isolated Al adatom on Zr(0001) by transition-state theory on PBEsol (remark: the same calculation in r2SCAN+rVV10 missed its lab check on barriers) → rate constant k$_{hop}$(25 °C) per path, easiest direction 8.9e+10 s⁻¹, rate constant k$_{hop}$(100 °C) per path, easiest direction 1.9e+11 s⁻¹
isolated P adatom on Ir(111) by transition-state theory on PBEsol with r2SCAN+rVV10's prefactor (remark: the same calculation in r2SCAN+rVV10 missed its lab check on barriers) → rate constant k$_{hop}$(25 °C) per path, easiest direction 8300 s⁻¹, rate constant k$_{hop}$(100 °C) per path, easiest direction 490000 s⁻¹, rate constant k$_{hop}$(250 °C) per path, easiest direction 5.2e+07 s⁻¹, rate constant k$_{hop}$(400 °C) per path, easiest direction 7e+08 s⁻¹
a single Ti adatom on Pt(111) under 1.5% of biaxial tension by transition-state theory on PBEsol (remark: not checked against measurements) → rate constant k$_{hop}$(25 °C) per path, easiest direction 4e+07 s⁻¹, rate constant k$_{hop}$(100 °C) per path, easiest direction 4.1e+08 s⁻¹, rate constant k$_{hop}$(250 °C) per path, easiest direction 5.7e+09 s⁻¹, rate constant k$_{hop}$(400 °C) per path, easiest direction 2.5e+10 s⁻¹
single Cr adatom on one-layer WS$_2$ by transition-state theory on HSE06//r2SCAN+rVV10 with r2SCAN+rVV10's prefactor (remark: the same calculation in r2SCAN+rVV10 missed its lab check on barriers) → rate constant k$_{hop}$(25 °C) per path, easiest direction 1.8e+11 s⁻¹
adsorbed Au monomer on compressively strained Ag(111) (3%, biaxial) by transition-state theory on RPBE with r2SCAN+rVV10's prefactor (remark: not checked against measurements; only a scale, as the barrier is under 3 kT) → rate constant k$_{hop}$(25 °C) per path, easiest direction 1.2e+11 s⁻¹, rate constant k$_{hop}$(100 °C) per path, easiest direction 1.8e+11 s⁻¹, rate constant k$_{hop}$(250 °C) per path, easiest direction 3.1e+11 s⁻¹, rate constant k$_{hop}$(400 °C) per path, easiest direction 4.1e+11 s⁻¹
isolated Ag adatom on Al(100) by transition-state theory on PBEsol with r2SCAN+rVV10's prefactor (remark: the same calculation in r2SCAN+rVV10 missed its lab check on barriers) → rate constant k$_{hop}$(25 °C) per path, easiest direction 12 s⁻¹, rate constant k$_{hop}$(100 °C) per path, easiest direction 2400 s⁻¹, rate constant k$_{hop}$(250 °C) per path, easiest direction 970000 s⁻¹, rate constant k$_{hop}$(400 °C) per path, easiest direction 2.7e+07 s⁻¹
adsorbed W monomer on compressively strained Cu(110) (1.5%, biaxial) by transition-state theory on r2SCAN+rVV10 (remark: not checked against measurements; the adatom is metastable, as it's lower once it enters or rearranges the surface; the adatom is partly embedded, or the surface buckles under it; the prefactor is assumed, and may be tenfold off) → rate constant k$_{hop}$(25 °C) per path, easiest direction 5e+08 s⁻¹, rate constant k$_{hop}$(100 °C) per path, easiest direction 3.3e+09 s⁻¹, rate constant k$_{hop}$(250 °C) per path, easiest direction 2.8e+10 s⁻¹, rate constant k$_{hop}$(400 °C) per path, easiest direction 9.3e+10 s⁻¹
single W adatom on the Ru(0001) surface alloy with 25 at.% Ir in the outermost layer by transition-state theory on PBEsol with r2SCAN+rVV10's prefactor (remark: not checked against measurements; the added element's arrangement is assumed) → rate constant k$_{hop}$(25 °C) per path, easiest direction 1.6 s⁻¹, rate constant k$_{hop}$(100 °C) per path, easiest direction 460 s⁻¹, rate constant k$_{hop}$(250 °C) per path, easiest direction 280000 s⁻¹, rate constant k$_{hop}$(400 °C) per path, easiest direction 1e+07 s⁻¹
single W adatom on the Ta(110) surface alloy with 25 at.% Cu in the outermost layer by transition-state theory on PBEsol with r2SCAN+rVV10's prefactor (remark: not checked against measurements; the added element's arrangement is assumed) → rate constant k$_{hop}$(25 °C) per path, easiest direction 1.7e-12 s⁻¹, rate constant k$_{hop}$(100 °C) per path, easiest direction 1.3e-07 s⁻¹, rate constant k$_{hop}$(250 °C) per path, easiest direction 0.048 s⁻¹, rate constant k$_{hop}$(400 °C) per path, easiest direction 59 s⁻¹
isolated Zn adatom on Nb(110) by transition-state theory on r2SCAN+rVV10 (remark: this method missed its lab check on barriers; only a scale, as the barrier is under 3 kT) → rate constant k$_{hop}$(400 °C) per path, easiest direction 1.2e+11 s⁻¹
a single B adatom on Os(0001) by transition-state theory on RPBE with r2SCAN+rVV10's prefactor (remark: the same calculation in r2SCAN+rVV10 missed its lab check on barriers) → rate constant k$_{hop}$(25 °C) per path, easiest direction 1100 s⁻¹, rate constant k$_{hop}$(100 °C) per path, easiest direction 110000 s⁻¹, rate constant k$_{hop}$(250 °C) per path, easiest direction 2.1e+07 s⁻¹, rate constant k$_{hop}$(400 °C) per path, easiest direction 3.9e+08 s⁻¹
isolated Co adatom on Fe(100) by transition-state theory on RPBE (remark: the same calculation in r2SCAN+rVV10 missed its lab check on barriers) → rate constant k$_{hop}$(25 °C) per path, easiest direction 2.5e-06 s⁻¹, rate constant k$_{hop}$(100 °C) per path, easiest direction 0.011 s⁻¹, rate constant k$_{hop}$(250 °C) per path, easiest direction 170 s⁻¹, rate constant k$_{hop}$(400 °C) per path, easiest direction 36000 s⁻¹